First-principles data

Si4O5N2 (amorphous), one Cl2 molecule, closest guest–host pair Cl···O at 2.64 Å, in one cell's bottleneck, bounded by a ring of 8 Si, 2 N and 6 O and centred 1.82 Å from the nearest atom of the glass without the guest / transition-state theory on r2SCAN+rVV10 (remark: not checked against measurements; a learned potential made the glass; for the intact gas, which may also react with the glass; uncertain by an order of magnitude or more; a real film may be far more permeable) / log10 of the permeability in mol/(m s Pa) (that cell's, dilute gas, 25 °C): -49.3 / log10 of the permeability in mol/(m s Pa) (that cell's, dilute gas, 200 °C): -37.1 / log10 of the permeability in mol/(m s Pa) (that cell's, dilute gas, 400 °C): -30.9 / log10 of the permeability in mol/(m s Pa) (that cell's, dilute gas, 900 °C): -24.4
GaAs (gallium arsenide), point defect B_{i} / HSE06 (remark: a lower state may be missing; a further charge may be stable; this method missed its lab check) / highest stable charge: 1 e / lowest stable charge: -1 e
gas-phase dissociative ionization e⁻ + Sn(CH2Ph)Cl3 → SnCl3 + CH2Ph⁺ + 2 e⁻ / r2SCAN-D4//ωB97X-D3(BJ) (remark: not checked against measurements) / thermochemical threshold energy at 0 K: 9.44 eV
restructured bare (001) surface of monoclinic HfO2 following uptake of 8.5 HBr per nm², reaction HBr(g) → HBr(surface, split or whole), periodic surface cell, 1.05 nm² in area / RPBE//r2SCAN+rVV10 (remark: not checked against measurements; a rebuilt layer, which a real surface needn't reach) / mean reaction energy (from zero up to this coverage): -0.59 eV / mean reaction energy (from 5.7 per nm² up to this coverage): 0.06 eV
TaBr5 on hydroxylated α-Al2O3(0001) with 15.3 bridging OH per nm², coverage 0.73 × 10¹⁴ cm⁻², molecular state / r2SCAN+rVV10 (remark: at best metastable, as a reacted form is lower in r2SCAN+rVV10; a bond of the surface opens) / net Bader charge on the adsorbate: -0.18 e / vacuum level shift on adsorption: 1.90 eV
amorphous In-Ga-Zn oxide (In:Ga:Zn = 2:2:1), In atom (bonded to 5 O at 2.05 to 2.43 Å), defect-free, quenched sample 7 / r2SCAN (remark: such values missed their lab check, which had only other elements; a learned potential made the glass) / quadrupole coupling C_Q of ¹¹⁵In: 256 MHz / field-gradient asymmetry η: 0.76
acid ionization [Ni(C2H6O7P2)(H2O)4](aq) ⇌ H⁺(aq) + [Ni(C2H5O7P2)(H2O)4]⁻(aq), ligand, in any protonation state: 1-hydroxyethane-1,1-diphosphonate / ωB97M-V/SMD//B3LYP-D4 with no outer waters and a literature proton hydration energy (remark: this method missed its lab check; the method's mean absolute error on like measurements is 4.1 log units) / pKa at 25 °C: 5.1 / standard Gibbs energy of reaction at 25 °C: 28.9 kJ/mol
loss of one H atom from adsorbed CH3N(C)CH2 to the Ru(0001) surface, leaving CH3N(C)CH* and H* / rev-vdW-DF2 / C-H distance in the transition state (breaking bond): 1.55 Å / magnitude of the transition state's imaginary frequency (rigid slab): 837 cm-1 / net Bader charge on the adsorbate in the transition state: -0.63 e / zero-point correction to the forward barrier: -0.17 eV